## RbZn2N2O2F7 in C2/m
HSE06+D3 results
atomic volume: 12.8 Å³/atom

## GeSb4Se4 in P-3m1
r2SCAN+rVV10 results
atomic volume: 27.2 Å³/atom

## Ti2CaO2N2 in R-3m
r2SCAN meta-GGA results
atomic volume: 12.3 Å³/atom

## Li4W3O8 in R3m
DFT (PBEsol) results
atomic volume: 9.4 Å³/atom

## ThZnN2 in P3m1
HSE06 hybrid DFT results
atomic volume: 15.5 Å³/atom

## Pb2RbCs3Ge2 in I-42d
r2SCAN+rVV10 results
atomic volume: 41.1 Å³/atom

## Mg4B6O12S in I-43m
r2SCAN meta-GGA results
atomic volume: 9.8 Å³/atom

## Mo3W8Te6S16 in P321
HSE06+D3 results
atomic volume: 19.3 Å³/atom